First-principles data

- gas-phase dissociative ionization e⁻ + Ni(MeCp)(OH) → Ni(MeCp) + OH⁺ + 2 e⁻: r²SCAN-D4//ωB97X-D3(BJ) (remark: not checked against measurements) thermochemical reaction threshold ΔE(0 K) 17.41 eV
- gas-phase dissociative ionization e⁻ + SiCpMe2 → SiCpMe + CH3⁺ + 2 e⁻: B2GP-PLYP-D3(BJ)//ωB97X-D3(BJ) (remark: not checked against measurements) thermochemical reaction threshold ΔE(0 K) 11.87 eV
- gas-phase dissociative ionization e⁻ + GaCl2(SMe) → GaCl(SMe) + Cl⁺ + 2 e⁻: r²SCAN-D4//ωB97X-D3(BJ) (remark: not checked against measurements) thermochemical reaction threshold ΔE(0 K) 17.21 eV
- dissociative (e,2e) reaction of gas-phase NiHBr leading to neutral NiH and the Br⁺ ion: r²SCAN-D4//ωB97X-D3(BJ) (remark: not checked against measurements) thermochemical reaction threshold ΔE(0 K) 14.99 eV
- electron-impact fragmentation of CuCl(OH) gas into the cation Cu(OH)⁺ and the atomic anion Cl⁻: B2GP-PLYP-D3(BJ)//ωB97X-D3(BJ) (remark: not checked against measurements) thermochemical reaction threshold ΔE(0 K) 8.28 eV
- the gas-phase dissociative electron attachment e⁻ + SiH2(OH2) → SiH(OH2)⁻ (as loosely held pieces) + H: CCSD(T)//ωB97X-D3(BJ) (remark: not checked against measurements) thermochemical reaction threshold ΔE(0 K) 2.16 eV
- dissociative electron attachment to gas-phase CH2FCHF2 giving CHF2CH2⁻ (a weakly bound complex of fragments) + F, parent molecule: 1,1,2-trifluoroethane: ωB97M-V//ωB97X-D3(BJ) (remark: not checked against measurements) thermochemical reaction threshold ΔE(0 K) 2.87 eV
- the gas-phase dissociative ionization e⁻ + Ru(CO)2 → Ru(CO)⁺ + CO + 2 e⁻: r²SCAN-D4//ωB97X-D3(BJ) (remark: not checked against measurements) thermochemical reaction threshold ΔE(0 K) 9.86 eV
- gas-phase dissociative electron attachment e⁻ + GeMe(NH2) → GeMe⁻ + NH2: B2GP-PLYP-D3(BJ)//ωB97X-D3(BJ) (remark: not checked against measurements) thermochemical reaction threshold ΔE(0 K) 3.03 eV
- electron-impact cracking of AlH2(NiPr2) gas to AlH2⁺ + NiPr2 + 2e⁻: B2GP-PLYP-D3(BJ)//ωB97X-D3(BJ) (remark: not checked against measurements) thermochemical reaction threshold ΔE(0 K) 11.06 eV
- the gas-phase dissociative ionization e⁻ + NFCl2 → NFCl⁺ + Cl + 2 e⁻: r²SCAN-D4//ωB97X-D3(BJ) (remark: not checked against measurements) thermochemical reaction threshold ΔE(0 K) 12.17 eV
- gas-phase dissociative ionization e⁻ + GaMe(NMe2) → GaMe + NMe2⁺ + 2 e⁻: r²SCAN-D4//ωB97X-D3(BJ) (remark: not checked against measurements; a ground state's spin is unsure; the ion is taken intact, though it has a lower isomer) thermochemical reaction threshold ΔE(0 K) 10.20 eV
- gas-phase ion-pair formation e⁻ + Ti(MeCp)Cl3 → TiCl3⁻ + MeCp⁺ + e⁻: ωB97M-V//ωB97X-D3(BJ) (remark: not checked against measurements; a ground state's spin is unsure) thermochemical reaction threshold ΔE(0 K) 8.80 eV
- dissociative (e,2e) reaction of gas-phase BBr3(CO) leading to neutral BBr2(CO) and the Br⁺ ion: r²SCAN-D4//ωB97X-D3(BJ) (remark: not checked against measurements) thermochemical reaction threshold ΔE(0 K) 14.41 eV
- gas-phase negative ion formation via e⁻ + RuClBr2 → RuBr2 + Cl⁻: r²SCAN-D4//ωB97X-D3(BJ) (remark: not checked against measurements) thermochemical reaction threshold ΔE(0 K) -0.68 eV
- gas-phase ion-pair formation e⁻ + GeMeI2 → GeI2⁻ + CH3⁺ + e⁻: B2GP-PLYP-D3(BJ)//ωB97X-D3(BJ) (remark: not checked against measurements) thermochemical reaction threshold ΔE(0 K) 9.34 eV
- gas-phase dissociative electron attachment e⁻ + MoCl4(NEtMe) → MoCl4 + NEtMe⁻: B2GP-PLYP-D3(BJ)//ωB97X-D3(BJ) (remark: not checked against measurements) thermochemical reaction threshold ΔE(0 K) 1.55 eV
- gas-phase electron–SiHF2Br collision process yielding the SiHF2⁺ fragment ion, a neutral Br atom and 2 free electrons: r²SCAN-D4//ωB97X-D3(BJ) (remark: not checked against measurements) thermochemical reaction threshold ΔE(0 K) 12.70 eV
- gas-phase dissociative ionization e⁻ + InMe2(OSiH3) → InMe2 + SiH3O⁺ (rearranged) + 2 e⁻: CCSD(T)//ωB97X-D3(BJ) (remark: not checked against measurements) thermochemical reaction threshold ΔE(0 K) 10.57 eV
- the gas-phase dissociative electron attachment e⁻ + BF2(OH2) → BF(OH2)⁻ (as loosely held pieces) + F: PBE0-D3(BJ)//ωB97X-D3(BJ) (remark: not checked against measurements) thermochemical reaction threshold ΔE(0 K) 2.72 eV
- gas-phase dissociative ionization e⁻ + GeH3(NEtMe) → GeH2(NEtMe) + H⁺ + 2 e⁻: ωB97M-V//ωB97X-D3(BJ) (remark: not checked against measurements) thermochemical reaction threshold ΔE(0 K) 16.78 eV
- gas-phase ion-pair process e⁻ + Al(SH)2 → Al(SH)⁺ + SH⁻ + e⁻: PBE0-D3(BJ)//ωB97X-D3(BJ) (remark: not checked against measurements) thermochemical reaction threshold ΔE(0 K) 8.67 eV
- gas-phase electron–C2H5 collision process yielding the C2H4⁺ fragment ion, a neutral H atom and 2 free electrons, parent molecule: ethyl radical: B2GP-PLYP-D3(BJ)//ωB97X-D3(BJ) (remark: not checked against measurements) thermochemical reaction threshold ΔE(0 K) 11.80 eV
- the gas-phase dissociative ionization e⁻ + Ge(CH2SiMe3)Cl3 → GeCl3⁺ + CH2SiMe3 + 2 e⁻: B2GP-PLYP-D3(BJ)//ωB97X-D3(BJ) (remark: not checked against measurements) thermochemical reaction threshold ΔE(0 K) 11.93 eV